[r2SCAN] hexagonal GaN (P63mc) in which Cl substitutes for 1.39% of the N (dopant concentration 6.1×10²⁰ cm⁻³), periodic dopants in charge state q = 0, undoped lattice parameters from r2SCAN, w/o SOC (remark: not checked against measurements): Fermi level referenced to the CBM in the charged, jellium-compensated undoped cell with as many conduction electrons = 1.343 eV
[TASK on r2SCAN geometries] hexagonal ZnO (P63mc) in which Y substitutes for 1.39% of the Zn (dopant concentration 5.9×10²⁰ cm⁻³), periodic dopants in charge state q = 0, undoped lattice parameters from r2SCAN, w/o SOC (remark: not checked against measurements): Fermi energy measured from the bottom of the conduction band for rigid filling of the undoped host bands with as many electrons = 0.789 eV, electronic density of states at EF from the undoped band structure, rigidly filled with the same number of conduction electrons = 1.4e+21 per eV per cm³
[LAK on r2SCAN geometries] MgZnO2 (Pmc2₁) with 3.12% Cl substitution for O (1.3×10²¹ cm⁻³), ordered alloy, periodic array of neutral dopants, site beside 2 Mg and 2 Zn, at the undoped r2SCAN lattice, site symmetry m, no spin-orbit coupling (remark: not checked against measurements; another form is close in energy, and other methods may prefer it): Fermi level referenced to the CBM in the charged, jellium-compensated undoped cell with as many conduction electrons = 1.086 eV
[r2SCAN] InAlP2 (P-4m2) at a substitutional Si doping level of 1.4×10²¹/cm³ (12.5% of Al positions), chemically ordered alloy, periodic neutral impurities, r2SCAN lattice of the undoped host, spin-orbit coupling neglected (remark: not checked against measurements; the sampled k-points may miss some valleys): Fermi level referenced to the CBM in the charged, jellium-compensated undoped cell with as many conduction electrons = 0.383 eV
[r2SCAN] cubic In2O3 (space group Ia-3) in which Re replaces 3.12% of the In atoms (9.5×10²⁰ cm⁻³), periodic neutral impurity centers of point group -3, first coordination shell of 6 O, pristine r2SCAN lattice vectors, non-SOC calculation (remark: not checked against measurements): height of the Fermi level above the conduction band bottom = 1.162 eV
[r2SCAN] InGaZnO4 (R3m) with Ge on 4% of the In sites (4.9×10²⁰ cm⁻³), crystal with Ga and Zn in separate layers, periodic array of neutral dopants, at the undoped r2SCAN lattice, no spin-orbit coupling (remark: not checked against measurements): Fermi energy measured from the bottom of the conduction band for rigid filling of the undoped host bands with as many electrons = 0.788 eV, electronic density of states at EF from the undoped band structure, rigidly filled with the same number of conduction electrons = 1.1e+21 per eV per cm³
[r2SCAN] Nb_Ga-substituted α-Ga2O3 (R-3c) at an Nb fraction of 1.56% on the Ga site, 6.5×10²⁰ cm⁻³, periodic dopants in charge state q = 0, undoped lattice parameters from r2SCAN, w/o SOC (remark: not checked against measurements; dopant states pin the Fermi level, so the carrier count is an estimate): height of the Fermi level above the conduction band bottom = 0.369 eV
[HSE06 on r2SCAN geometries] F-43m BAs with [S_As] = 1.1×10²¹ cm⁻³ (3.12% of As sites), periodic dopants in charge state q = 0, undoped lattice parameters from r2SCAN, w/o SOC (remark: not checked against measurements): Fermi energy measured from the bottom of the conduction band for rigid filling of the undoped host bands with as many electrons = 0.307 eV, electronic density of states at EF from the undoped band structure, rigidly filled with the same number of conduction electrons = 6.7e+21 per eV per cm³
[LAK on r2SCAN geometries] cubic BN (F-43m) with Si at 6.25% of the B positions and a dopant density of 5.3 × 10²¹ /cm³, periodic dopants in charge state q = 0, undoped lattice parameters from r2SCAN, w/o SOC (remark: not checked against measurements): Fermi energy measured from the bottom of the conduction band for rigid filling of the undoped host bands with as many electrons = 1.097 eV, electronic density of states at EF from the undoped band structure, rigidly filled with the same number of conduction electrons = 8.2e+21 per eV per cm³
[r2SCAN] B-doped InGaZnO4 (R3m, 11.1% of Zn sites substituted, 1.4×10²¹ cm⁻³), gallium and zinc occupying different crystal layers, neutral dopant superlattice, r2SCAN cell parameters of the undoped host, site symmetry m (Cs), SOC excluded (remark: not checked against measurements; another form is close in energy, and other methods may prefer it): height of the Fermi level above the conduction band bottom = 1.321 eV
[TASK on r2SCAN geometries] BP (F-43m) with Te on 1.56% of the P sites (6.7×10²⁰ cm⁻³), periodic array of neutral dopants, at the undoped r2SCAN lattice, no spin-orbit coupling (remark: not checked against measurements): height of the Fermi level above the conduction band bottom = 0.198 eV
[HSE06 on r2SCAN geometries] cubic SrTiO3 (Pm-3m) with Sb at 6.25% of the Ti positions and a dopant density of 1.0 × 10²¹ /cm³, periodic dopants in charge state q = 0, undoped lattice parameters from r2SCAN, w/o SOC (remark: not checked against measurements; forms that distort the whole host were lower): Fermi level referenced to the CBM in the charged, jellium-compensated undoped cell with as many conduction electrons = 0.178 eV
[r2SCAN] Zn2SnO4 (P4122) with substitutional Sb_Sn on 6.25% of Sn sites, 7.7×10²⁰ /cm³, periodic dopants in charge state q = 0, undoped lattice parameters from r2SCAN, w/o SOC (remark: not checked against measurements): Fermi energy measured from the bottom of the conduction band for rigid filling of the undoped host bands with as many electrons = 0.966 eV, electronic density of states at EF from the undoped band structure, rigidly filled with the same number of conduction electrons = 1.5e+21 per eV per cm³
[LAK on r2SCAN geometries] P63mc phase of ZnO incorporating 1.2×10²¹ P atoms per cm³ in place of 2.78% of its Zn atoms, neutral dopants in periodic images, cell of undoped host at r2SCAN, Cs, no SOC (remark: not checked against measurements; another form is close in energy, and other methods may prefer it): Fermi level referenced to the CBM in the charged, jellium-compensated undoped cell with as many conduction electrons = 1.185 eV
[TASK on r2SCAN geometries] Zn2SnO4 (P4122) with Ga on 12.5% of the Zn sites (3.1×10²¹ cm⁻³), periodic array of neutral dopants, site beside 6 O, at the undoped r2SCAN lattice, site symmetry 2, no spin-orbit coupling (remark: not checked against measurements; another form is close in energy, and other methods may prefer it): Fermi energy measured from the bottom of the conduction band for rigid filling of the undoped host bands with as many electrons = 1.801 eV, electronic density of states at EF from the undoped band structure, rigidly filled with the same number of conduction electrons = 3.8e+21 per eV per cm³
[LAK on r2SCAN geometries] ZnO (P63mc) with Ce on 2.08% of the Zn sites (8.8×10²⁰ cm⁻³), periodic array of neutral dopants, at the undoped r2SCAN lattice, site symmetry m, no spin-orbit coupling (remark: not checked against measurements; another form is close in energy, and other methods may prefer it; the relaxation didn't fully converge): Fermi level referenced to the CBM in the charged, jellium-compensated undoped cell with as many conduction electrons = 1.026 eV
[r2SCAN] tin-doped GaP (F-43m) with a dopant concentration of 7.7×10²⁰ atoms/cm³ (3.12% of the gallium replaced), periodic dopants in charge state q = 0, undoped lattice parameters from r2SCAN, w/o SOC (remark: not checked against measurements; the sampled k-points may miss some valleys): Fermi level referenced to the CBM in the charged, jellium-compensated undoped cell with as many conduction electrons = 0.216 eV
[LAK on r2SCAN geometries] GaN (P63mc) with Ti on 6.25% of the Ga sites (2.7×10²¹ cm⁻³), periodic array of neutral dopants, at the undoped r2SCAN lattice, site symmetry m, no spin-orbit coupling (remark: not checked against measurements; another form is close in energy, and other methods may prefer it; the band is ill-defined, so it's taken as rigid; dopant states pin the Fermi level, so the carrier count is an estimate): height of the Fermi level above the conduction band bottom = 0.459 eV
[TASK on r2SCAN geometries] InAlP2:Se (space group P-4m2) with Se substituting 6.25% of P, [Se_P] = 1.4×10²¹ cm⁻³, chemically ordered alloy, periodic neutral impurities, r2SCAN lattice of the undoped host, spin-orbit coupling neglected (remark: not checked against measurements; the sampled k-points may miss some valleys): height of the Fermi level above the conduction band bottom = 0.292 eV
[TASK on r2SCAN geometries] selenium-doped GaP (F-43m) with a dopant concentration of 7.7×10²⁰ atoms/cm³ (3.12% of the phosphorus replaced), periodic dopants in charge state q = 0, undoped lattice parameters from r2SCAN, w/o SOC (remark: not checked against measurements; the sampled k-points may miss some valleys): height of the Fermi level above the conduction band bottom = 0.236 eV
[r2SCAN] sulfur-doped AlP (F-43m) with a dopant concentration of 3.8×10²⁰ atoms/cm³ (1.56% of the phosphorus replaced), periodic dopants in charge state q = 0, undoped lattice parameters from r2SCAN, w/o SOC (remark: not checked against measurements): height of the Fermi level above the conduction band bottom = 0.228 eV
[TASK on r2SCAN geometries] substitutionally H-doped Zn2SnO4 (P4122) (3.12% of O sites, 1.5×10²¹ cm⁻³), neutral periodic dopants (3 Zn, 1 Sn neighbours), undoped r2SCAN lattice, 1 site symmetry, no spin-orbit (remark: not checked against measurements): Fermi level referenced to the CBM in the charged, jellium-compensated undoped cell with as many conduction electrons = 1.301 eV
[TASK on r2SCAN geometries] F-43m BAs with [Si_B] = 2.3×10²¹ cm⁻³ (6.25% of B sites), periodic dopants in charge state q = 0, undoped lattice parameters from r2SCAN, w/o SOC (remark: not checked against measurements; the Fermi level is uncertain): height of the Fermi level above the conduction band bottom = 0.468 eV